Calculated properties

Crystal & Space group & Case & Method & Result & experiment \\
\hline
tetragonal CuO & P42/mmc & - & DFT-PBE & cell parameter a 2.949 Å; c-axis lattice parameter 5.151 Å; density 5.898 g/cm3; ⟨dNN⟩ 1.958 Å; minimum atomic pair distance r_min 1.958 Å & CuO (C2/c): density = 6.4 g/cm³ (293 to 298 K) \\
ilmenite-type LiNbO3 (10-11) surface & - & 8.7 Å thick & vdW-DF2 & ionisation energy 7.58 eV & - \\